| Compound | Case | Functional | Remark | Result |
|---|---|---|---|---|
| α-cristobalite SiO2(101) with 4.9 single silanols per nm² | band of the bend of OH bonded to Si (the lower in wavenumber of 2 such; one mode per cell) at the reacting site after the step Zn-O-H* + Hf(NMe2)4 → Zn-O-Hf(NMe2)3* + HNMe2 (earlier: ZnMe2 binds at O-H and loses Me as CH4, then H2O replaces the grafted group's Me with OH, releasing CH4), 1.6 nm² cell | r2SCAN+rVV10 | such values missed their lab check in r2SCAN+rVV10; the product may have lower forms | harmonic frequency ω 1015 1/cm; harmonic vibrational frequency upon H-to-D isotopic substitution 777 1/cm |
| amorphous InGaZnO4 with 6.9 OH per nm² | band of the bend of OH bonded to Ga (the lower in wavenumber of 2 such; one mode per cell) at the reacting site before the step O-H* + WF6 → O-WF5* + HF, 1.2 nm² cell | r2SCAN+rVV10 | such values missed their lab check in r2SCAN+rVV10; one small patch, and a learned potential made the glass | harmonic frequency ω 826 1/cm |
| clean Ir(111) surface | band of the skeletal bend at CH bonded to two C and Ru (the higher in wavenumber of 2 such; one mode per cell) at the reacting site after the step Ru(EtCp)2 → C14H17Ru* + H* (Ru(EtCp)2 dissociates at a C-H bond of an ethyl's CH3), 1.0 nm² cell | rev-vdW-DF2 | such values missed their lab check in r2SCAN+rVV10; the product may have lower forms | harmonic frequency ω 886 1/cm |
| 4H-silicon carbide | F_i-B_C associate, 4H polytype, charge +1, Cs symmetry, local vibrational mode: the highest of 2, mainly a stretch of F-B | RPBE at r2SCAN's lattice | may lie within the host's longitudinal optical band | harmonic frequency ω 987 1/cm |
| hydroxylated m-HfO2(-111) surface (OH coverage: 2.3 nm⁻² terminal, 2.3 nm⁻² bridging) | band of the bend of OH bonded to two Hf (the 2nd highest in wavenumber of 4 such; one mode per cell) at the reacting site after the step O-HfCl3* + H2O → O-HfCl2(OH)* + HCl (earlier: HfCl4 binds at O-H and loses Cl as HCl), 1.3 nm² cell | DFT (PBEsol) | such values missed their lab check in r2SCAN+rVV10; the product may have lower forms | harmonic frequency ω 735 1/cm |
| otherwise H-terminated Si(110) | band of the Si-H stretch of SiH bonded to three Si (one mode per cell) beside the reacting site before the step SbH3(g) → SbH2* + H* (at two bonded surface atoms (bare Si and bare Si)), 1.3 nm² cell | r2SCAN+rVV10 | - | harmonic frequency ω 2157 1/cm; fundamental frequency in the Morse oscillator model 2077 1/cm; harmonic vibrational frequency upon H-to-D isotopic substitution 1551 1/cm |